AlInCl6 (C2), 2D sheet, 2-layer / HISS / computed band gap Eg: 6.09 eV